Calculated properties

Calculations on Rh(CH2CHCH2)(CO)2* dissociation to Rh(CH2CHCH)(CO)2* + H* on O/Rh(111) with 7.9 O atoms/nm² (1.01 nm² cell) with r2SCAN+rVV10//rev-vdW-DF2 (remark: the same calculation in rev-vdW-DF2 missed its lab check on clean surfaces' barriers; the barrier may be too high, as the path starts above the reactants' lowest state; the layer rearranges into a higher form than its reference, and a lower one may exist; the search may have missed a lower arrangement of the layer; the slab's lower magnetic state isn't used) yield a transition-state level on the energy profile, with the gas-phase reactant as zero of -0.99 eV and a ΔEa,app (covered − clean), with gas-phase reference states of 2.22 eV. Calculations on RuOF4* dissociation to RuOF3* + F* on CH3/Ru(0001) with 5.9 CH3 species/nm² (1.02 nm² cell) with r2SCAN+rVV10//rev-vdW-DF2 (remark: the same calculation in rev-vdW-DF2 missed its lab check on clean surfaces' barriers; the saddle has no imaginary mode on a rigid slab; any barrier to entering the layer is left out) yield a transition-state level on the energy profile, with the gas-phase reactant as zero of -4.57 eV. Calculations on the reaction MoH2(EtCp)2* → MoH2(cyclo[C(CHCH3)CHCHCHCH])(EtCp)* + H* on Mo(110) precovered with 9.1 H per nm² (1.75 nm² cell) with rev-vdW-DF2 (remark: this method missed its lab check on clean surfaces' barriers) yield a transition-state level on the energy profile, with the gas-phase reactant as zero of -3.75 eV and a ΔEa,app (covered − clean), with gas-phase reference states of 0.72 eV. Calculations on CH3CH2OH* dissociation to CH3CH2O* + H* on CO/Ir(111) with 7.8 CO species/nm² (1.03 nm² cell) with r2SCAN+rVV10//rev-vdW-DF2 (remark: the same calculation in rev-vdW-DF2 missed its lab check on clean surfaces' barriers; the layer rearranges into a higher form than its reference, and a lower one may exist; any barrier to entering the layer is left out) yield a transition-state level on the energy profile, with the gas-phase reactant as zero of 0.00 eV.